First-principles data

CN (Pnnm, orthorhombic), -4.5% biaxial strain in the (010) plane by DFT-HSE06 -> softest optical mode frequency at q = 0 (negative if unstable) 379.4 cm^-1
tungsten fluoride WF3 (C2/m, monoclinic) by r2SCAN+rVV10 -> formation enthalpy -2.33 eV per atom
Cd4S5Te2Zn3 (R3m, rhombohedral) by PET-MAD-S 1.6 (machine-learned potential) -> softest optical mode frequency at q = 0 (negative if unstable) 19.79 cm^-1
zirconium mercury nitride Zr2HgN (Cmcm, orthorhombic) by DFT-r2SCAN -> softest optical mode frequency at q = 0 (negative if unstable) 49.54 cm^-1